Relaxed structures from a DFT study of a free-standing (011) film of 8 cation layers cut from monoclinic (P21/c) HfO2; with 3 × (O replaced by 2 F) on each face per 37 Å² cell

They can include metastable forms, forms that only their symmetry keeps from distorting, and reference structures, such as a clean host or a free molecule. Many lattices were held, and may come from another functional. Learned potentials proposed many of the starting structures, and made any amorphous part.

A film (12 F, 16 Hf and 26 O atoms), relaxed in r2SCAN+rVV10:
54
Lattice="5.0868 0 0 0.8486 7.3276 0 0 0 30.5" pbc="T T F"
F 2.047 4.832 6.995
F 1.014 0.65 7.22
F 2.942 2.452 8.045
F 4.27 7.298 8.652
Hf 2.122 4.195 8.756
O 0.657 2.803 8.945
Hf 1.621 0.971 8.963
F 1.498 6.273 9.023
O 3.859 4.696 9.674
F 2.732 2.308 10.397
Hf 4.935 6.358 10.423
O 5.169 0.948 10.581
Hf 4.691 3.018 10.703
O 1.073 4.575 10.781
O 3.185 7.166 10.895
O 3.546 3.808 12.278
O 5.63 6.458 12.401
Hf 1.297 0.602 12.462
O 0.683 2.643 12.52
Hf 1.747 4.615 12.802
O 3.034 1.206 13.384
O 2.842 6.198 13.447
Hf 4.181 2.782 14.024
O 5.263 4.711 14.311
Hf 4.604 6.729 14.348
O 0.228 0.878 14.419
O 2.456 3.709 14.585
O 3.45 7.257 15.916
O 4.823 2.807 16.055
Hf 1.298 4.28 16.168
O 5.75 6.308 16.28
Hf 0.885 0.942 16.439
O 2.082 2.502 16.928
O 3.006 4.845 17.176
Hf 4.188 6.394 17.752
O 4.442 0.999 17.933
Hf 3.725 3.005 18.025
O 1.77 0.29 18.236
O 5.295 4.466 18.181
O 2.468 3.227 19.583
F 2.551 5.781 19.719
Hf 0.553 0.622 19.773
O 5.088 6.431 19.806
O 4.922 2.523 19.912
Hf 0.909 4.439 20.186
O 2.139 0.877 20.998
O 4.283 4.485 21.37
Hf 3.391 2.569 21.474
F 4.51 0.727 21.701
Hf 3.749 6.41 21.662
F 1.552 3.383 21.891
F 1.754 5.868 21.863
F 3.614 2.577 23.347
F 4.015 6.568 23.505

A film (12 F, 16 Hf and 26 O atoms), relaxed in r2SCAN+rVV10:
54
Lattice="5.0868 0 0 0.8486 7.3276 0 0 0 30.3" pbc="T T F"
F 2.063 4.784 6.984
F 1.038 0.625 7.222
F 2.966 2.416 8.076
F 4.279 7.263 8.659
Hf 2.129 4.166 8.752
Hf 1.632 0.932 8.971
O 0.674 2.766 8.951
F 1.501 6.237 9.007
O 3.87 4.654 9.663
F 2.737 2.248 10.43
Hf 4.945 6.32 10.424
O 5.179 0.908 10.575
Hf 4.692 2.98 10.698
O 1.081 4.547 10.778
O 3.181 7.092 10.9
O 3.563 3.807 12.277
O 5.645 6.427 12.4
Hf 1.315 0.58 12.457
O 0.694 2.618 12.496
Hf 1.755 4.578 12.798
O 3.081 1.174 13.301
O 2.826 6.171 13.503
Hf 4.195 2.761 14.018
O 5.267 4.684 14.296
Hf 4.623 6.726 14.315
O 0.251 0.894 14.399
O 2.421 3.584 14.581
O 2.671 0.113 15.882
O 4.83 2.805 16.048
Hf 1.308 4.29 16.154
O 5.763 6.335 16.178
Hf 0.886 0.948 16.421
O 3.09 4.855 17.004
O 2.001 2.517 17.151
Hf 4.204 6.449 17.67
O 4.421 1.086 17.942
Hf 3.747 3.094 18.032
O 5.353 4.563 18.085
O 2.407 7.259 18.165
O 2.667 3.833 19.586
Hf 0.508 0.698 19.722
O 4.859 6.5 19.678
O 4.919 2.722 19.96
Hf 0.911 4.668 20.073
O 2.328 1.264 20.412
O 2.019 6.278 20.74
F 4.376 4.845 21.442
Hf 3.335 2.756 21.494
F 4.609 0.78 21.64
Hf 3.667 6.894 21.66
F 1.655 3.818 21.881
F 2.489 1.289 22.779
F 4.398 2.97 23.044
F 3.214 6.104 23.316

A film (12 F, 16 Hf and 26 O atoms), relaxed in r2SCAN+rVV10:
54
Lattice="5.0868 0 0 0.8486 7.3276 0 0 0 30.5" pbc="T T F"
F 1.914 4.497 6.984
F 1.436 1.137 7.154
F 3.526 0.348 8.607
F 4.169 5.198 8.628
F 0.57 3.004 8.792
Hf 2.174 4.643 8.828
Hf 1.687 1.164 9.023
O 1.65 6.568 9.142
O 2.946 2.85 9.479
Hf 5.016 6.613 10.31
O 0.163 1.212 10.583
Hf 4.512 3.102 10.729
O 0.834 4.613 10.688
F 3.384 5.25 10.778
O 2.623 0.518 10.925
O 3.261 3.379 12.252
O 5.72 6.592 12.301
Hf 1.347 0.721 12.47
O 0.606 2.725 12.593
Hf 1.736 4.676 12.736
O 2.953 6.22 13.229
O 2.91 1.233 13.701
Hf 4.163 2.776 14.064
O 5.277 4.747 14.212
O 0.208 0.856 14.44
Hf 4.591 6.736 14.356
O 2.545 3.947 14.576
O 3.381 7.071 15.924
O 4.87 2.834 16.06
Hf 1.335 4.282 16.144
O 5.735 6.271 16.287
Hf 0.914 0.914 16.435
O 2.167 2.458 16.799
O 2.973 4.798 17.27
Hf 4.19 6.342 17.764
O 4.471 0.964 17.906
Hf 3.732 2.969 18.03
O 1.816 0.31 18.247
O 5.293 4.427 18.198
O 2.455 3.172 19.575
F 2.54 5.768 19.723
Hf 0.565 0.587 19.771
O 5.091 6.404 19.814
O 4.915 2.479 19.915
Hf 0.91 4.404 20.189
O 2.132 0.839 21.021
O 4.277 4.449 21.359
Hf 3.389 2.527 21.475
F 4.51 0.691 21.708
Hf 3.753 6.375 21.674
F 1.55 3.343 21.89
F 1.761 5.822 21.876
F 3.617 2.548 23.347
F 4.032 6.516 23.516
